First-principles data

Within SevenNet-0+D3(BJ) (machine-learned potential), NaBeSb in P63/mmc (-2.4% biaxial strain in the (0001) plane) is found to have a lowest ω$_{opt}$(Γ) (< 0 if imaginary) of 38.48 cm⁻¹.

Within BLYP, 2H-SiGe is found to have a lowest ω$_{opt}$(Γ) (< 0 if imaginary) of 77.92 cm⁻¹.